low-cristobalite SiO2(101) with 4.9 single silanol groups per square nanometre, reaction O-SiPh(OMe)2* + H2O → O-SiPh(OH)(OMe)* + MeOH (co-reactant's ligand exchange; following O-H* + SiPh(OMe)3 → O-SiPh(OMe)2* + MeOH; the grafted Si is bonded to one O of the surface), surface supercell of 1.63 nm² by rev-vdW-DF2//r²SCAN+rVV10 (remark: not checked against measurements) => binding energy before reaction (negative if bound) -0.72 eV, overall reaction energy, from separated reactants to separated products 0.10 eV, energy of reaction from isolated reactants to isolated products, at the best site identified -0.03 eV, reaction energy ΔE, separated reactants → adsorbed products (before desorption) -0.61 eV, E_des (product) 0.71 eV